DFT results

When conduction-band electrons in tantalum(V) nitride (Ta3N5) (Cmcm) is calculated with HSE06 with spin–orbit coupling, the thermoelectric power (TEP) at 600 K with doping of 1e+18 per cubic centimetre is -574 μV K⁻¹, the thermoelectric power (TEP) at 600 K with doping of 1e+19 per cubic centimetre is -378 μV K⁻¹, the thermoelectric power (TEP) at 600 K with doping of 1e+20 per cubic centimetre is -194 μV K⁻¹ and the thermoelectric power (TEP) at 600 K with doping of 1e+21 per cubic centimetre is -70 μV K⁻¹.
We ran r²SCAN with spin–orbit coupling on holes in Mg3Si4O10(OH)2 (P-1) (remark: The holes are so heavy that they may hop rather than move in bands, which the calculation assumes) and found that its maximum power factor divided by relaxation time at room temperature is 12 ×10¹⁰ W/(m K² s), its maximum power factor divided by relaxation time at 600 K is 20 ×10¹⁰ W/(m K² s) and its maximum power factor divided by relaxation time at 900 K is 22 ×10¹⁰ W/(m K² s).
When InSc3N2 (P6_3/mmc) is calculated with DFT (r2SCAN), the minimum scandium–nitrogen bond distance d_min is 2.19 Å and the minimum scandium–indium bond distance d_min is 3.15 Å.
We ran DFT (r2SCAN) on Hf4C3 (R-3m) and found that its rms atomic displacement of hafnium per Cartesian direction at 0 K is 0.026 Å and its rms atomic displacement of carbon per Cartesian direction at 0 K is 0.051 Å.